Within DFT (r2SCAN), orthorhombic N3 Sc2 Zr1 [Immm, no. 71] is found to have a cell volume per atom of 11.6 A^3/atom.

hexagonal Ba2 Cu1 Pd1 Sb2 [P-6m2, no. 187] was studied in DFT (PBEsol), where its lowest optical phonon frequency at Γ (imaginary shown as negative) equals 57.05 cm^-1, its c-axis ρe-ph at room temperature equals 4654 μΩ·cm and its electron mean free path at room temperature equals 13.38 nm.

Within SCAN+rVV10, monoclinic Al6 Mo1 Ti4 W1 [C2/m, no. 12] (uniaxial [010] strain of +1.6%) is found to have a calculated electronic band gap of 0.00 eV.

AuPd2Sn [I-4m2] was studied in PET-OMat-S (machine-learned potential), where its elastic stiffness constant C44 equals 24.40 GPa and its Poisson's ratio νH in the Hill approximation equals 0.429.

monoclinic Br1 Cl3 K1 Na2 Tl1 [Pm, no. 6] was studied in DFT (PBEsol), where its E_f equals -1.62 eV atom⁻¹.

Within DFT (r2SCAN), Cs3RbN6Br2 [P4] is found to have a mass per unit volume of 3.737 g/cm3, an average nearest-neighbor distance ⟨dNN⟩ of 2.273 Å, a lattice parameter a of 6.294 Å, a lattice parameter c of 8.167 Å and an average Br-site bond length (18 nearest neighbors) of 4.052 Å.

Mg4Pt3AuSb4 [P-43m] was studied in DFT (PBEsol), where its E_f equals -0.66 eV atom⁻¹.

hexagonal Na1 P1 Zn1 [P-6m2, no. 187] was studied in MACE-MPA-0+D3(BJ) (machine-learned potential), where its compression modulus equals 54 GPa.

InAl4P5 [R3m] (at 1.5 GPa) was studied in hybrid DFT (HSE06), where its cell volume per atom equals 21.1 A^3/atom.

Within PET-OMat-S (machine-learned potential), trigonal Li1 Na1 Se2 Zn1 [P3m1, no. 156] is found to have a cell volume per atom of 21.6 A^3/atom.

Within hybrid DFT (HSE06), Pb3SnS4 [R-3m] is found to have a cell volume per atom of 26.1 A^3/atom.

Within DFT (PBEsol), monoclinic B1 Ba1 Bi1 S4 [C2/m, no. 12] is found to have a lowest optical phonon frequency at Γ (imaginary shown as negative) of -34.38 cm^-1, an average high-frequency dielectric constant of 7.525 and a zero-frequency electronic refractive index (directional average) of 2.743.

rhombohedral Hg7 S2 Se2 Te3 [R3m, no. 160] was studied in r2SCAN+SOC (remark: doubtful: it includes the strain energy of another functional's geometry), where its E_f equals -0.22 eV atom⁻¹.

HfNbC [R3m] was studied in hybrid DFT (HSE06), where its compression modulus equals 185 GPa.

hexagonal Cu1 Se2 Ta1 [P6_3mc, no. 186] was studied in HISS, where its cell volume per atom equals 18.5 A^3/atom.

cubic Cr1 Ni4 Pd1 [F-43m, no. 216] was studied in HSEsol (remark: not the ground state), where its cell volume per atom equals 12.1 A^3/atom.